First-principles data

Q: What does rev-vdW-DF2 give for AlH3(N(CH3)3) adsorbed on Al-terminated Al3Ti(110) precovered with 15.0 F per nm² (1.4 nm² cell) (remark: this method missed its lab check on clean surfaces; the surface itself rearranges; the layer rearranges into a lower form than its reference; an adsorbed state may be short-lived; it may split as it lands; may include a further rebuilding of the surface; it binds differently on the clean surface)?
A: The change in adsorption energy relative to the clean surface (positive = weaker binding) is 0.64 eV.

Q: What does r2SCAN meta-GGA give for a CuBe(100) slab (Pm3̄m, no. 221) (16.0 Å slab, relaxed in the 1×1 cell, cut between atomic planes 1.34 Å apart, with Cu outermost on one side and Be on the other, on the side cut with Be outermost, for the Be atom 2.49 Å below the outermost atom)?
A: The outward relaxation relative to the bulk-terminated position is -0.01 Å, the magnitude of the lateral shift from the unrelaxed bulk position is 0.00 Å, the q_Bader is 1.42 e and the minimum Be-Cu distance is 2.314 Å.

Q: What does binary-encounter-Bethe (BEB) theory on G0W0 levels//ωB97X-D3(BJ) give for gaseous La(SiMe3)Cl2 (name: dichloro(trimethylsilyl)lanthanum) (remark: not checked against measurements)?
A: The electron-impact ionization rate constant (Maxwellian EEDF, T_e = 2 eV) is 1.2e-15 m³/s, the electron-impact ionization rate constant (Maxwellian EEDF, T_e = 3 eV) is 8.1e-15 m³/s, the electron-impact ionization rate constant (Maxwellian EEDF, T_e = 5 eV) is 4.5e-14 m³/s and the electron-impact ionization rate constant (Maxwellian EEDF, T_e = 10 eV) is 2.1e-13 m³/s.

Q: What does DFT (PBEsol) give for the band of the symmetric C-H stretch of CH3 bonded to Si (the lower in wavenumber of 2 such; one mode per cell) at the reacting site after the step SiMe2(NMe2)2 → SiMe2(NMe2)* + NMe2* on pristine m-HfO₂(1̄11) surface (1.3 nm² cell) (remark: not checked against measurements; the product may have lower forms; rough, from few k-points)?
A: The per-cell infrared absorption intensity summed over x and y in the surface plane is 370 km/mol.

Q: What does PBEsol ΔSCF on r2SCAN+rVV10 geometries give for a Cl atom (bonded to Zr of the surface) of reacted SiMe3Cl (split into C3H9Si (on O) and Cl (on Zr)) on fluorinated monoclinic ZrO₂(001) surface with 7.5 bridging F atoms per nm² (coverage 0.93 per nm²) (remark: not checked against measurements; other products may be lower)?
A: The Cl 2p3/2 binding energy shift relative to Cl bonded to Si in gas-phase trimethylchlorosilane is -1.83 eV.

Q: What does r2SCAN molecular dynamics give for one impact of a neutral 25 eV F atom on isolated h-BN monolayer (incident along the normal, aimed at a point 0.1 Å from the highest B atom, on a line that passes 0.10 Å from B at the top and 1.38 Å from N at the top, slab at 0 K, depths below the host's highest atom, negative above it) (remark: one trajectory, not a mean)?
A: The kinetic energy of the projectile at t = 49.4 fs is 0.84 eV, the kinetic energy of the projectile at t = 73 fs is 0.71 eV and the kinetic energy of the projectile at t = 96.9 fs is 0.67 eV.

Q: What does DFT (PBEsol) give for the band of the Si-O stretch of OH bonded to Si (the 2nd highest in wavenumber of 3 such; one mode per cell) at the reacting site after the step (O)2Hf(NEtMe)2* + H2O → (O)2Hf(NEtMe)(OH)* + HNEtMe (earlier: Hf(NEtMe)4 binds at O-H and loses NEtMe as HNEtMe, then the grafted group loses NEtMe as HNEtMe to another O-H) on a-SiO₂ surface at a coverage of 4.1 OH/nm² (1.5 nm² cell) (remark: not checked against measurements; one small patch, and a learned potential made the glass; the product may have lower forms)?
A: The infrared intensity I_⊥ (per cell, field perpendicular to the surface plane) is 48 km/mol.

Task: estimate the r2SCAN meta-GGA result for a Ga atom (bonded to 4 O; to 5 O without the defect; 3.47 Å from the defect) at an O vacancy (charge +2; the missing O was bonded to 3 Ga; nearest metals Ga at 1.9 Å, Ga at 1.9 Å, Ga at 2.0 Å, Ga at 3.1 Å and Ga at 3.2 Å) in non-crystalline Ga₂O₃ (remark: not checked against measurements; a learned potential made the glass; without the cell's charged background, about 0.2 eV higher per unit of positive charge; with the core hole its sign may differ).
Answer: initial-state Ga 1s binding energy relative to the average for gallium in the defect-free film 0.48 eV and initial-state Ga 1s core-level binding energy shift relative to the same atom in the defect-free structure 0.25 eV